According to hybrid DFT (HSE06), Ag on Ga's site in zinc-blende GaP [F-43m] (net spin 2 μB at charge 0 and 1 μB at charge -1) (remark: the spin is unsure) has a transition level above valence band (0/-1) of 0.46 eV and a transition level below conduction band (0/-1) of 1.80 eV.
According to B3LYP-D4/C-PCM, the second transition state (TS2) in the mechanism by which HF cleaves the Si–O bond of Si(OH)F2-OSiH3 (a cluster representing SiO2) in water (2 further explicit waters, etchant at 1 mol/L, associative path; at this point: H transfer) has a Si-O distance (bond to the leaving group) of 1.821 Å and a magnitude of the imaginary frequency of 446 cm-1.
According to PBEsol on HSE06 geometries, the Al-B pair (Al_Si–B_Si) in 4H-SiC (4H polytype, charge -1, spin 1/2, on the hexagonal site of Si and the quasi-cubic site of Si, about Cs symmetry, nucleus: Si with 4 C at 1.85 to 1.90 Å, 1.86 Å from the atom with the most spin, mean of 2 alike) (remark: the isotropic part lacks core polarization) has an isotropic ²⁹Si hyperfine coupling a of 19.3 MHz and an axial ²⁹Si hyperfine coupling b (A∥ = a + 2b) of 0.17 MHz.
According to ωB97M-V/SMD//B3LYP-D4 with 12 explicit outer waters plus a DLPNO-CCSD(T) correction found without them, the aqueous equilibrium [Au(C2H9N2)(OH)]⁺ ⇌ [Au(C2H8N2)(OH)] + H⁺ (ligand, in any protonation state: ethylenediamine) (remark: the same calculation in ωB97M-V/SMD missed its lab check; the method's mean absolute error on like measurements is 1.9 log units) has a pKa at 25 °C of 10.4.
At the PBEsol ΔSCF on r2SCAN geometries level, the Y-H pair (Y_Zr–H_i) in monoclinic ZrO2 [#14] (charge 0, atom: Y with 7 O at 2.16 to 2.36 Å and 1 H at 2.73 Å, part of the defect) (remark: such values missed their lab check, which had only other elements) shows a core-level Y 3d binding-energy shift (relative to Y on Zr's site at charge -1) of 0.35 eV.
According to binary-encounter-Bethe (BEB) theory on G0W0 levels//ωB97X-D3(BJ), gaseous SiCl3(OAc) (name: (acetato)trichlorosilane) (remark: not checked against measurements) has a total electron-impact ionization cross section at 12 eV of 0.0470 Å², a total electron-impact ionization cross section at 15 eV of 1.65 Å², a total electron-impact ionization cross section at 20 eV of 5.98 Å², a total electron-impact ionization cross section at 30 eV of 12.5 Å², a total electron-impact ionization cross section at 50 eV of 18.2 Å² and a total electron-impact ionization cross section at 70 eV of 19.5 Å².
At the HISS level, V_O–S complex near the a-HfO2/a-In2O3 interface (distance from interface 1 into the amorphous In2O3: 2.4 Å) (remark: one site in one model; a metastable level in HSE06; includes a wider rearrangement of the stack; the same calculation in HSE06 missed its lab check) shows a transition level above valence band of amorphous In2O3 (+3/+2) of 1.79 eV.
According to DFT (r2SCAN), an O atom (bonded to 1 Ga and 2 Zn; 3.16 Å from the defect) at interstitial H (charge -1; as a hydroxyl; nearest metals Ga at 2.4 Å, Zn at 2.5 Å, Zn at 2.5 Å, Zn at 2.7 Å and Zn at 2.7 Å) in amorphous ternary oxide containing gallium and zinc in a mole ratio of 1 to 2 (remark: such values missed their lab check; a learned potential made the glass; metals trap two of the electrons, and in HSE06 such forms are almost never as stable as charge +1; includes a lasting rearrangement of the glass) has a quadrupole coupling C_Q of ¹⁷O of 4.94 MHz and a field-gradient asymmetry η of 0.31.